Computed values

compound; space group; functional; result; experiment
tetragonal Tl2CdSiTe4; I-42m, #121; r2SCAN+rVV10; "calculated density 6.99 g/cc; formation energy ΔE_cp relative to the most competing phases -20 meV per atom; cohesive energy 2.96 eV/atom"; density 7.075 g/cm³ (tetragonal, X-ray density)
orthorhombic LuBiS3; Pnma, #62; r2SCAN; "calculated density 6.59 g/cc; formation energy ΔE_cp relative to the most competing phases 24 meV per atom; cohesive energy 4.45 eV/atom"; -
monoclinic TiMoC2; P21/c, #14; r2SCAN; "calculated density 6.86 g/cc; formation energy ΔE_cp relative to the most competing phases 125 meV per atom; cohesive energy 6.89 eV/atom; DOS at E_F 0.42 per eV per atom"; -
tetragonal Ta3ReC2; P4mm, #99; r2SCAN; "calculated density 15.96 g/cc; formation energy ΔE_cp relative to the most competing phases 91 meV per atom; cohesive energy 8.32 eV/atom; DOS at E_F 0.54 per eV per atom"; -
rhombohedral (NO)(PF6); R3, #146; r2SCAN+rVV10; "calculated density 2.82 g/cc; formation energy ΔE_cp relative to the most competing phases -26 meV per atom; cohesive energy 3.93 eV/atom"; -
hexagonal TiTaC2; P63/mmc, #194; r2SCAN; "calculated density 9.88 g/cc; formation energy ΔE_cp relative to the most competing phases 103 meV per atom; cohesive energy 7.77 eV/atom; DOS at E_F 0.45 per eV per atom"; -
orthorhombic NiSiTe; Pbca, #61; r2SCAN; "calculated density 6.67 g/cc; formation energy ΔE_cp relative to the most competing phases 136 meV per atom; cohesive energy 4.05 eV/atom; DOS at E_F 0.07 per eV per atom"; -
rhombohedral SrLaZnGaSbAsO2; R3m, #160; r2SCAN+rVV10; "calculated density 5.64 g/cc; cohesive energy 4.62 eV/atom"; -
hexagonal ScZr2N3; P63/mmc, #194; r2SCAN+rVV10; "calculated density 6.26 g/cc; formation energy ΔE_cp relative to the most competing phases 125 meV per atom; cohesive energy 7.10 eV/atom; DOS at E_F 0.22 per eV per atom"; -
CsIn2Sb2; I4/mmm; r2SCAN+rVV10; "calculated density 5.46 g/cc; formation energy ΔE_cp relative to the most competing phases 9 meV per atom; cohesive energy 2.73 eV/atom; DOS at E_F 0.16 per eV per atom"; -
orthorhombic YSc2O4; Cmcm, #63; r2SCAN; "calculated density 4.86 g/cc; cohesive energy 7.01 eV/atom; DOS at E_F 0.145 per eV per atom"; -
tetragonal HfNb4Mo; P4/mmm, #123; PBEsol; "calculated density 10.13 g/cc; formation energy ΔE_cp relative to the most competing phases 55 meV per atom; DOS at E_F 1.22 per eV per atom"; -
orthorhombic CsAu2; Pmma, #51; r2SCAN+rVV10; "calculated density 8.66 g/cc; formation energy ΔE_cp relative to the most competing phases 70 meV per atom; cohesive energy 2.99 eV/atom; DOS at E_F 0.22 per eV per atom"; -
tetragonal Zr3Al2; P42/mnm, #136; PBEsol; "calculated density 5.46 g/cc; formation energy ΔE_cp relative to the most competing phases 52 meV per atom; DOS at E_F 1.04 per eV per atom"; density 5.34 g/cm³ (X-ray density)
InGe2P; Pmn21; r2SCAN+rVV10; "calculated density 5.03 g/cc; formation energy ΔE_cp relative to the most competing phases 38 meV per atom; cohesive energy 3.72 eV/atom"; -
spinel MgCr2O4; -; r2SCAN+U; "calculated density 4.39 g/cc; formation energy ΔE_cp relative to the most competing phases -54 meV per atom"; density 4.415 g/cm³ (magnesiochromite, X-ray density)